Formula & Space group & System & Method & Remark & Result \\
\hline
Cd₈Mg₂SeSTe₈ & P1 & - & DFT-r2SCAN & - & hole mass (harmonic mean over directions) 0.276 m_e; energy of mixing from Cd4MgSTe4 and Cd4MgSeTe4 in the Cm structure 0.136 meV/atom \\
HfGeO$_{4}$ (hafnium germanate) & P2$_{1}$/c, No. 14 & - & r2SCAN+rVV10 & - & hole mass (harmonic mean over directions) 1.811 m_e \\
AuBS2 & P21 & - & TASK & - & hole mass (harmonic mean over directions) 0.668 m_e \\
Mo$_{2}$SSe$_{2}$Te & Cm, No. 8 & - & mTASK & - & hole mass (harmonic mean over directions) 1.152 m_e \\
CsLiMoO4 & P63 & - & DFT-r2SCAN & doubtful & hole mass (harmonic mean over directions) 6.412 m_e \\
HfZr$_{2}$S$_{6}$ & P$\bar{3}$1m, No. 162 & - & DFT (LDA) & - & hole mass (harmonic mean over directions) 0.741 m_e \\
Sn$_{2}$PtSe$_{6}$ & P$\bar{3}$1m, No. 162 & - & vdW-DF2 & - & hole mass (harmonic mean over directions) 0.181 m_e; shear modulus (Hill average) 13.73 GPa; Young's modulus (Hill average) 35.05 GPa; elastic constant C11 90.27 GPa; elastic constant C12 20.91 GPa; elastic constant C13 12.89 GPa \\
LiAgAl2Se4 & I-4 & - & BEEF-vdW & - & hole mass (harmonic mean over directions) 1.533 m_e \\
Mg$_{3}$Sn$_{5}$O$_{8}$ & Cmm2, No. 35 & two-dimensional structure, 1-layer-thick film & HLE17 & - & hole mass (harmonic mean over directions) 3.358 m_e \\
GaSc$_{2}$Al$_{2}$N$_{5}$ & C2/m, No. 12 & - & DFT-r2SCAN & - & hole mass (harmonic mean over directions) 0.494 m_e \\
PdP$_{2}$S$_{6}$ & C2, No. 5 & two-dimensional structure, 2-layer slab & r2SCAN+D3(BJ) & - & hole mass (harmonic mean over directions) 0.727 m_e \\
Bi$_{2}$Sb$_{2}$STe$_{5}$ & Cm, No. 8 & two-dimensional structure, 2-layer slab & rev-vdW-DF2 & - & hole mass (harmonic mean over directions) 0.263 m_e \\
Al$_{6}$AsP$_{5}$ & R3, No. 146 & - & MS2 & - & hole mass (harmonic mean over directions) 0.457 m_e \\
MgWO4 & C2/c & - & rev-vdW-DF2 & doubtful & hole mass (harmonic mean over directions) 1.499 m_e \\
Fr$_{3}$KBr$_{2}$Cl$_{2}$ & Cmmm, No. 65 & - & DFT (LDA) & doubtful & hole mass (harmonic mean over directions) 1.283 m_e \\
Zn$_{3}$SiGe$_{2}$P$_{6}$ & C2, No. 5 & - & MN12-SX & - & hole mass (harmonic mean over directions) 0.244 m_e \\
SrTe3 & P-421m & - & DFT (LDA) & - & hole mass (harmonic mean over directions) 0.681 m_e \\
ZnHfN$_{2}$ & I$\bar{4}$2d, No. 122 & - & DFT-HSE06 & doubtful & hole mass (harmonic mean over directions) 1.043 m_e \\
PdPtF$_{8}$ & Imm2, No. 44 & - & BLYP & doubtful & hole mass (harmonic mean over directions) 3.231 m_e \\
GaBAl$_{3}$N$_{5}$ & Cm, No. 8 & - & MS-B86bl & doubtful & hole mass (harmonic mean over directions) 0.825 m_e \\
Ca$_{5}$Se$_{4}$Te & I4/m, No. 87 & - & DFT-PBEsol & - & hole mass (harmonic mean over directions) 0.366 m_e \\
Pb$_{2}$CdO$_{2}$I$_{2}$ & C2/m, No. 12 & two-dimensional structure, 2-layer slab & r2SCAN+rVV10 & - & hole mass (harmonic mean over directions) 1.101 m_e \\
LiPb$_{2}$Cl$_{5}$ & P1, No. 1 & - & DFT-PBEsol & doubtful & hole mass (harmonic mean over directions) 1.114 m_e \\
Cd$_{3}$Zn$_{2}$SeTe$_{4}$ & I$\bar{4}$m2, No. 119 & - & BEEF-vdW & - & hole mass (harmonic mean over directions) 0.165 m_e \\
Be$_{2}$ZnCd$_{2}$SSe$_{4}$ & Cm, No. 8 & - & DFT (LDA) & - & hole mass (harmonic mean over directions) 0.702 m_e \\
CdHg$_{2}$SeTe$_{2}$ & C2, No. 5 & - & DFT-PBEsol & - & hole mass (harmonic mean over directions) 0.594 m_e \\
CaAu2GeS4 & I222 & - & DFT-PBEsol & - & hole mass (harmonic mean over directions) 0.513 m_e \\
K$_{2}$H$_{2}$SSe & P$\bar{1}$, No. 2 & - & MS-B86bl & - & hole mass (harmonic mean over directions) 1.340 m_e \\
Ag2HgSiS3Te & Cm & - & DFT-r2SCAN & - & hole mass (harmonic mean over directions) 0.743 m_e \\
Ba$_{3}$SrPd$_{4}$Te$_{4}$ & C2, No. 5 & - & optB88-vdW & doubtful & hole mass (harmonic mean over directions) 0.445 m_e \\
Cd$_{4}$HgTe$_{5}$ & I$\bar{4}$m2, No. 119 & - & r2SCAN+D3(BJ)-ATM & - & hole mass (harmonic mean over directions) 0.162 m_e \\
Be3ZnTeS3 & R3m & - & DFT-HSE06 & - & hole mass (harmonic mean over directions) 0.403 m_e; highest zone-centre vibration of the computed cell 616.3 cm⁻¹; energy of mixing from Be3ZnTe4 and Be3ZnS4 in the P-43m structure 78.93 meV/atom \\